Crystal	Space group	System	Theory	Remark	Result	lab value
monoclinic V2IrTe6	C2/m	-	DFT (r2SCAN)	-	magnetic moment per atom 0.39 μB per atom	-
tetragonal Sc4BBi2	I4/mmm	-	DFT (r2SCAN)	-	unit-cell parameter a 4.606 angstrom; c 15.10 angstrom; density 6.308 g/cm³; ⟨dNN⟩ 2.519 angstrom; minimum distance between any two atoms 2.303 angstrom	-
rhombohedral Na2CaPbCl6	R3	-	WC	-	calculated widest band gap in the vicinity of the Fermi level 4.324 eV; calculated highest occupied to lowest unoccupied eigenvalue gap 4.324 eV	-
cubic InN	-	-	hybrid DFT (HSE06)	-	calculated widest band gap in the vicinity of the Fermi level 0.488 eV; calculated highest occupied to lowest unoccupied eigenvalue gap 0.488 eV	band gap = 0.61 eV (zincblende, direct)
orthorhombic BiPO4	Cmcm	(100) surface plane, 10.5 Å thick film	DFT (r2SCAN)	-	surface energy γ 0.51 J/m²	-
Sr2Ni2Sn2N	C2/m	(010) surface, 10.4 Å film	DFT (r2SCAN)	-	density of states within about 0.2 eV of the Fermi energy 0.468 states/eV per atom	-
monoclinic CuIn2Se3Cl	Cm	-	DFT (r2SCAN)	-	E_f -0.72 eV per atom	-
Cu4Zn2SnPbS8	Pm	-	SOGGA	doubtful: it includes the strain energy of another functional's geometry	E_f -0.39 eV per atom	-